DFT results

SnNi2Y (No. 225) was studied in r2SCAN, where its energy of formation equals -0.43 eV per atom.
Within r2SCAN, NiFeLa (No. 74) is found to have an energy of formation of 0.00 eV per atom.
Ga2Ta5Sb (No. 69) was studied in r2SCAN, where its energy of formation equals -0.27 eV per atom.
Sn2AuPd3 (No. 26) was studied in r2SCAN, where its energy of formation equals -0.37 eV per atom.
GaCo5Mn4 (No. 123) was studied in r2SCAN, where its energy of formation equals -0.14 eV per atom.
Within r2SCAN, La2PtAuGe4 (Amm2) is found to have an energy of formation of -0.86 eV per atom.
Within r2SCAN+rVV10, ScCuRaSe3 (No. 63) is found to have an energy of formation of -1.71 eV per atom.
Within r2SCAN, Sr2CoIn3 (P63/mmc) is found to have an energy of formation of -0.28 eV per atom.
Sc2Si (No. 129) was studied in r2SCAN, where its energy of formation equals -0.65 eV per atom.
Th2NaRb3S6 (No. 12) was studied in r2SCAN+rVV10, where its energy of formation equals -1.96 eV per atom.
Within r2SCAN, La3Ir4Sn13 (Pm-3n) is found to have an energy of formation of -0.56 eV per atom.
Within r2SCAN, YbCo2 (Fd-3m) is found to have an energy of formation of -0.06 eV per atom.
K5CmMo4O16 (P2/m) was studied in r2SCAN, where its energy of formation equals -2.42 eV per atom.
Pb2PO4I (No. 14) was studied in r2SCAN, where its energy of formation equals -1.84 eV per atom.
Within r2SCAN+U, Mg2V3O8 (C2/m) is found to have an energy of formation of -2.63 eV per atom.
C15H11AgCl3N5O3 (No. 2) was studied in r2SCAN+rVV10, where its energy of formation equals -0.02 eV per atom.
Zn4Au2Hf3 (No. 12) was studied in r2SCAN, where its energy of formation equals -0.38 eV per atom.
Al3Au2Y2 (No. 12) was studied in r2SCAN, where its energy of formation equals -0.76 eV per atom.
Within r2SCAN+rVV10, C8H7F3O6PbS (No. 2) is found to have an energy of formation of -0.78 eV per atom.
Within r2SCAN, RhRu2La6 (No. 12) is found to have an energy of formation of -0.39 eV per atom.
Within r2SCAN+rVV10, U2LiK2S6 (No. 12) is found to have an energy of formation of -1.67 eV per atom.
Within r2SCAN, MnCrMo (No. 74) is found to have an energy of formation of 0.23 eV per atom.
InCoYLa2 (No. 123) was studied in r2SCAN, where its energy of formation equals -0.28 eV per atom.
Within r2SCAN+rVV10, ZnCsI3 (No. 36) is found to have an energy of formation of -1.15 eV per atom.
In4PtRh3 (No. 139) was studied in r2SCAN, where its energy of formation equals -0.49 eV per atom.
Within r2SCAN, PtV (No. 51) is found to have an energy of formation of -0.64 eV per atom.
Within r2SCAN+rVV10, Ag2LiBrCl2 (No. 36) is found to have an energy of formation of -1.00 eV per atom.
Within r2SCAN, IrNa2KO4 (No. 82) is found to have an energy of formation of -1.34 eV per atom.
Within r2SCAN, TaBa2RbO5 (No. 71) is found to have an energy of formation of -2.92 eV per atom.
Mn5SiB2 (No. 140) was studied in r2SCAN, where its energy of formation equals -0.35 eV per atom.
Zn2MgSeO6 (No. 15) was studied in r2SCAN, where its energy of formation equals -1.52 eV per atom.
MoVTi3 (No. 12) was studied in r2SCAN, where its energy of formation equals 0.00 eV per atom.